Simulation summary

Q: What does detailed balance with unit sticking on rev-vdW-DF2 give for C₂H₄ on Mo(321) (remark: this method missed its lab check on binding energies)?
A: The base-10 logarithm of the desorption rate constant in s⁻¹ at 200 °C is -2.4, the base-10 logarithm of the desorption rate constant in s⁻¹ at 300 °C is 1.0 and the base-10 logarithm of the desorption rate constant in s⁻¹ at 400 °C is 3.4.